Simulation summary

3R-molybdenum disulphide in No. 160, Cl in an interstitial position | HSE06 | dNN(Cl–S) at q = +1: 1.91 Å | dNN(Cl–S) at q = -1: 2.50 Å